Simulation summary

compound; symmetry; case; theory; remark; result
amorphous 1:4:1 indium-gallium-zinc oxide; -; "O atom (neighbours Ga at 1.93 Å (which has 4 O), Zn at 1.97 Å (4 O), In at 2.24 Å (5 O), In at 2.25 Å (4 O); 2.79 Å from the defect) at an O vacancy (charge 0; the missing O was bonded to 1 In and 2 Ga; nearest metals In at 1.1 Å, Ga at 1.5 Å, Ga at 3.2 Å, Ga at 3.3 Å and Ga at 3.4 Å), 1 eV smearing, energy calibration from the experimental ZnO peak position"; r2SCAN with a full core hole; "not checked against measurements; a learned potential made the glass; includes a lasting rearrangement of the glass"; "cross section at the 1st of 4 maxima in the O K-edge NEXAFS spectrum 0.95 Mb; O K-edge XANES peak height (absolute cross section, 2nd of 4 peaks) 0.79 Mb; σ_abs at the 3rd of 4 O K-edge peaks 1.04 Mb; photoabsorption cross-section σ at O K-edge peak 4 of 4 0.52 Mb"
monoclinic HfO2; -; scandium-on-hafnium substitution complexed with a tungsten-on-hafnium substitution, charge +2, spin 1/2, about C1 symmetry, nucleus: Hf with 7 O at 2.04 to 2.25 Å, 2.25 Å from the atom with the most spin; PBEsol on HSE06 geometries; -; net spin within the atom's Voronoi cell -0.009 electrons
cristobalite-like GeSe2; I-42d; Cu on Ge's site, with the pure elements as reservoirs; hybrid DFT (HSE06); not checked against measurements; defect formation energy at the valence band maximum (q = -3) 6.70 eV
amorphous 3:1:2 indium-gallium-zinc oxide; -; "Zn atom (with a share of the trapped electrons; neighbours O at 2.05, 2.11, 2.11 and 2.33 Å; nearest metal Ga at 2.41 Å; 5.27 Å from the defect) at interstitial H (charge -1; as a hydroxyl; nearest metals Ga at 2.3 Å, In at 2.6 Å, In at 2.8 Å, In at 2.8 Å and Ga at 3.0 Å)"; r2SCAN ΔSCF; "not checked against measurements; a learned potential made the glass; it may ionize in a larger cell; metals trap two of the electrons, and in HSE06 such forms are almost never as stable as charge +1; without the cell's charged background, about 0.2 eV higher per unit of positive charge"; E_B(Zn 2p) − ⟨E_B(Zn 2p, defect-free film)⟩ -0.38 eV
amorphous SiO2 with a surface OH density of 4.1 nm⁻²; -; "band of the C-C stretch of CH3 bonded to C (mixed with the C-C stretch of CH2 bonded to C and Si; one mode per cell) at the reacting site after the step O-H* + Si(nPr)Cl3 → O-Si(nPr)Cl2* + HCl, A_cell = 1.5 nm²"; rev-vdW-DF2; "not checked against measurements; one small patch, and a learned potential made the glass; the product may have lower forms"; surface-normal component of the infrared intensity per cell 0.0 km/mol
cobalt diffusion along the CSL heterointerface of Rh(111) and β-phase Si3N4(0001); -; periodic interface cell with 25:3 surface cells, 30° between the lattices, Si3N4 strain 2% × 2%; DFT (r2SCAN); "this method missed its lab check; an idealized interface"; "diffusion activation energy along [-101], including any defect formation 2.58 eV; diffusion activation energy along [1-21], including any defect formation 2.58 eV; minimum activation energy over directions, referenced to bulk diffusion -0.86 eV; Q_gb,min − Q_bulk + E_seg -1.20 eV"
third TS in breaking the Si-Si bond of the silicon model cluster Si(OH)3-SiH(SiH3)2 with OH⁻ ions in water; -; "3 further explicit waters, etchant at 1 mol/L, associative path; at this point: H transfer"; B3LYP-D4/C-PCM; -; "length of the Si–Si bond to the leaving group 3.959 Å; imaginary frequency magnitude 1449 cm^-1"
hexagonal GaN; -; cadmium-on-gallium substitution complexed with an interstitial fluorine atom, charge -1, spin 1/2, about C1 symmetry, nucleus: Ga with 4 N at 1.88 to 1.95 Å, 1.88 Å from the atom with the most spin; DD-PBE0 on HSE06 geometries; the isotropic part lacks core polarization; "⁶⁹Ga isotropic hyperfine coupling -114 MHz; Ga-69 dipolar hyperfine constant A_dip (A∥ = A_iso + 2A_dip) 6.20 MHz"
an O vacancy with added F near the interface of amorphous SiO2 on amorphous InGaZnO4; -; 3.3 Å into the amorphous InGaZnO4 from interface 1; hybrid DFT (HSE06); "one site in one model; includes a wider rearrangement of the stack; a lower structure may be missing; not checked against measurements"; "E_B, positive when bound, relative to interstitial F 5.1 Å deep in amorphous InGaZnO4, E_F = E_VBM of amorphous InGaZnO4 1.45 eV; fluorine binding energy with respect to interstitial F 5.1 Å into amorphous InGaZnO4 (positive = bound), Fermi level in the middle of the amorphous InGaZnO4 band gap 1.45 eV"
diamond cubic Si; -; substitutional zinc dopant complexed with an interstitial chromium atom, overall spin moment 3 μB when the defect charge is +1, 4 μB when it is 0; DD-r2SCAN; -; "donor level (0/+) above E_v 0.42 eV; donor level (0/+) below E_c 0.73 eV"
Rh(acac)3* → Rh(CH3C(O)CHC(CH2)O)(acac)2* + H* step on rhodium (111) bearing 3.2 adsorbed C2H5 per nm²; -; 1.57 nm² cell, acac: acetylacetonate; rev-vdW-DF2; "this method missed its lab check on clean surfaces' barriers; any barrier to entering the layer is left out"; apparent activation energy relative to the gas-phase reactant -1.14 eV
isolated Ti adatom on Pt(111) under 3% biaxial tensile strain; -; -; DFT (PBEsol); -; "nearest Pt neighbor distance in the transition-state geometry of the most favorable hop 2.26 Å; transition-state height above the clean surface's topmost atom, for the lowest-barrier hop 1.52 Å; Bader charge in the transition state (TS) of the easiest hop 1.35 e; Hirshfeld spin moment (absolute value) of the diffusing adatom at the top of the lowest hopping barrier 0.00 μ_B"
the first transition state in the aqueous cleavage of the Zr-O bond of Zr(OSiH3)2(OH)-OSiH3 (a cluster model of a silicate of Zr) by HF with H3O⁺; -; "3 further explicit waters, etchant at 1 mol/L, its parts already together, a path on which the metal first binds the new group; at this point: Zr-F forms"; ωB97M-V/SMD//B3LYP-D4; -; "Zr-O WBO (bond to leaving group) 0.83; charge of the central Zr in Knizia's intrinsic atomic orbital scheme 1.75 e; IAO atomic charge on the departing O atom -0.92 e; Wiberg bond index (WBI) for the incipient Zr–F bond 0.15"
rutile TiO2; -; molybdenum-on-titanium substitution, charge +1, spin 1/2, about Cs symmetry, nucleus: O with 1 Mo at 1.79 Å and 2 Ti at 2.15 Å, 1.79 Å from the atom with the most spin; r2SCAN on HSE06 geometries; "its structure isn't quite that of the measured centre; in a test radical the isotropic part was over 25% off the all-electron value"; "¹⁷O Fermi contact term 5.24 MHz; axial component of the ¹⁷O hyperfine tensor, (A∥ − A_iso)/2 2.09 MHz"
CH3CH2SH on clean Ag(111); -; non-dissociative adsorption, θ = 0.87 nm⁻²; rev-vdW-DF2; -; d_min(S_ads-Ag_surf) 2.68 Å
reactant complex of the gas-phase abstraction Cu(acac)2 + NH2 → Cu(CH3C(O)CHC(CH2)O)(acac) + NH3; -; "triplet; acac: acetylacetonate"; ωB97X-D3(BJ); -; "molar entropy at 298 K and 1 bar referenced to the isolated reactants -98.4 J/(mol K); total Hirshfeld charge of the reactant 1 fragment 0.06 e; spin density summed over the first reactant's atoms 1.00"
(0001)-oriented α-Al2O3 with a hydroxylated surface (15.3 bridging OH sites/nm²); -; band of the twist of CH2 bonded to two C (one mode per cell) at the reacting site after the step O-H* + Si(nPr)Cl3 → O-Si(nPr)Cl2* + HCl, A_cell = 1.4 nm²; rev-vdW-DF2; "such values missed their lab check in r2SCAN+rVV10; the product may have lower forms"; harmonic wavenumber 1285 cm^-1
CuAu-I ordered GaInAs2; P-4m2; indium-on-arsenic antisite, In and Ga in alternate (001) planes (the real alloy is mostly random), charge +2, atom: In with 2 Ga at 2.57 to 2.67 Å and 2 In at 3.03 Å, part of the defect; DFT (r2SCAN); the ground state's spin is unsure; ground-state q_Bader(In) 0.14 e
AbA BcB CaC AbA BcB CaC homostructure of 6 MoS2 layers; -; stacking sequence read from the bottom up, capital letters denote anions; optB86b-vdW; "not checked against measurements; this method probably binds layers somewhat too strongly"; areal binding energy per interlayer interface 25.24 meV Å⁻²
amorphous ternary oxide containing indium and gallium in a mole ratio of 2 to 1; -; "O atom (bonded to 2 In and 1 Ga; 3.71 Å from the defect) at interstitial H (charge +1; as a hydroxyl; nearest metals In at 2.5 Å, In at 2.7 Å, Ga at 2.7 Å, In at 2.7 Å and In at 2.9 Å)"; DFT (r2SCAN); "such values missed their lab check; a learned potential made the glass"; "¹⁷O NMR quadrupolar coupling parameter C_Q 4.60 MHz; electric-field-gradient (EFG) asymmetry η 0.73"
C atom replacing Si at the coincident-lattice interface between tetragonal MoSi2(110) and the O-terminated (0001) face of α-quartz SiO2; -; one solute atom per 1.59 nm², with SiO2 strained 4.4% and 4% to fit a 9:7 surface-cell match at 19° rotation; DFT (PBEsol); "the same calculation in r2SCAN missed its lab check; an idealized interface, with no sites tried inside the SiO2; the partner has distorted; the conductor would break within itself first; the fracture surfaces are metastable; the bare oxygen-rich face may have a lower form"; effect of solute on work of separation, per solute atom, Rice-Wang (positive = cohesion-enhancing, negative = embrittling), MoSi2-side fracture surface carrying the solute -1.65 eV
ZrSi2; Cmcm; Co in solid solution, chemical-potential range limited by precipitation of the pure elements or by vacancies forming spontaneously, without other compounds as competing phases; optB86b-vdW on r2SCAN geometries; not checked against measurements; "equilibrium activation energy for diffusion by the interstitial mechanism, relative to its most stable site (Zr-rich limit) 3.60 eV; equilibrium activation energy for diffusion by the interstitial mechanism, relative to its most stable site (Si-rich limit) 3.60 eV"
zinc-blende ZnS(110) with as many H2S as top-layer Zn, one in three dissociated to SH and H; -; "C atom (in C2H5Zn; bonded to 2 H, C and Zn) of the adsorbed product of the step S-H* + ZnEt2 → S-ZnEt* + C2H6, coverage 0.82 × 10¹⁴ cm⁻²"; PBEsol ΔSCF on r2SCAN+rVV10 geometries; "its lab check passed, but had no case like this; the surface is metastable, as it has a lower form; the product may have lower forms"; C 1s core-level binding energy (CLBE, from the surface's pre-adsorption vacuum level, aligned to one measured peak) 287.64 eV
Al2O3/GaN(0001); -; "interstitial H (charge -1; 2.7 Å into the GaN from the interface at the Ga face (0001) of GaN; nearest its centre are H at 0.0 Å, Ga at 1.8 Å and Ga at 1.9 Å) in a stack"; PBEsol on HSE06 geometries; "atoms' shifts narrowly missed their lab check; one small model of the interface; the glass has partly ordered"; initial-state shift in the 1s binding energy of one nitrogen atom caused by the defect centered 3.8 Å away -0.30 eV
nitrogen on the oxygen site near the Al2O3/Al0.25Ga0.75N(0001) interface; -; 0.7 Å into the amorphous Al2O3 from interface 1, the Ga face, (0001), of Al0.25Ga0.75N against Al2O3, at a site bonded to 2 Al + 1 Ga, Fermi level at the VBM of Al0.25Ga0.75N, against N2 molecules and O2 molecules; DFT (r2SCAN); "one site in one model; a lower electronic state wasn't relaxed; not checked against measurements"; formation energy (q = +3) 4.69 eV
gaseous SrCp; -; name: (cyclopentadienyl)strontium; binary-encounter-Bethe (BEB) theory on G0W0 levels//ωB97X-D3(BJ); not checked against measurements; electron energy at the ionization cross section maximum 56 eV
the aqueous oxidation of the Si-Si bond of SiHF2-SiH3 (a cluster model of silicon) by H2O2 with F⁻; -; 3 further explicit waters, etchant at 1 mol/L, its parts already together, multistep oxidation; DLPNO-CCSD(T)/CBS//B3LYP-D4 plus ωB97M-V/SMD solvation; this method missed its lab check; "ΔG_RC relative to isolated reactants (T = 25 °C) 22.1 kJ/mol; Gibbs free energy of the first intermediate (adduct) relative to the separated reactants at 25 °C 15.0 kJ/mol; Gibbs free energy change from the isolated reactants to the second transition state (involving 3 H transfers) at 25 °C 46.4 kJ/mol; ΔG(IM2) relative to isolated reactants (adduct, T = 25 °C) 9.4 kJ/mol; Gibbs energy of the third transition state relative to the separated reactants (Si-O forms, Si-Si breaks, O-O breaks and 3 H transfers, 25 °C) 35.8 kJ/mol; ΔG(separated reactants → product complex) at 25 °C -579.1 kJ/mol"
bare Ge(100), with buckled dimers (p(2×2)); -; reaction Ti(OiPr)4 → Ti(OiPr)3* + OiPr* (dissociative adsorption), 1.28 nm² cell; RPBE//r2SCAN+rVV10; not checked against measurements; "binding energy before reaction (negative if bound) 0.41 eV; E(product) − E(separated reactants) 0.35 eV; product energy referenced to the separated reactants, at the energetically preferred site found 0.80 eV"
bixbyite In2O3; -; nitrogen-on-oxygen substitution complexed with an oxygen-site vacancy, net magnetization 1 μB (q = +2), 0 μB (q = +1), metastable geometry for q = +2; hybrid DFT (HSE06); one charge is never the lowest (negative U); "double donor level (+/2+) above E_v 0.86 eV; double donor level (+/2+) below E_c 1.74 eV"
Al2O3 on InGaZnO4 (both amorphous); -; "O atom (bonded to 2 Ga at 1.83 to 1.87 Å and 1 Zn at 2.04 Å; 2.1 Å from the defect's centre; 2.2 Å into the amorphous InGaZnO4 from the interface) at an O vacancy (charge +2; 3.9 Å into the amorphous InGaZnO4 from the interface) in a stack"; PBEsol ΔSCF on HSE06 geometries; "atoms' shifts narrowly missed their lab check; one small model of the interface; includes a wider rearrangement of the stack; an unsure alignment"; "XPS binding-energy shift of O 1s from the same atom's defect-free value 0.82 eV; initial-state contribution to the O 1s core-level shift relative to the same atom without the defect 0.80 eV; final-state relaxation contribution to the O 1s BE shift vs. the same atom with no defect 0.02 eV"
ZnGaInO4; P2/m; tungsten-on-indium substitution complexed with a zinc-on-gallium antisite, ordered cation arrangement, at the In site with 6 O nearest neighbours, mean distance 2.19 Å, net magnetization 0 μB in charge state +2 and 1 μB in charge state +1; HISS; this method missed its lab check; "double donor level (+/2+) above E_v 2.72 eV; double donor level (+/2+) below E_c 1.32 eV"
phosphosilicate glass with one P to eight Si (modelled as Si32P4O74); -; reaction P-O + CH3OH → P-OCH3 + H-O of one molecule with one P-O bond, at one 1.59 Å bond picked for a low product, with the attacked P bonded to 4 O, and the leaving O to 2 P at an angle of 132° to the bond, at the transition state; r2SCAN+rVV10; "the glass is a bond-switching model; the highest of 2 saddles; the H passes by way of another atom; a higher saddle may lie on the way"; "q_Bader(attacked P) 3.72 e; Bader charge on the leaving O atom -1.54 e; Bader charge of the oxygen from the molecule -1.26 e; q_Bader(transferred H) 0.63 e"